Simulation summary

triclinic La$_{4}$Al$_{3}$GaO$_{12}$ [P$\bar{1}$] | MACE-MPA-0 (machine-learned potential) (remark: doubtful: the cell and its end members may not have kept one structure) | LaGaO$_{3}$–LaAlO$_{3}$ mixing energy (Pnma endmembers as reference) 5.473 meV per atom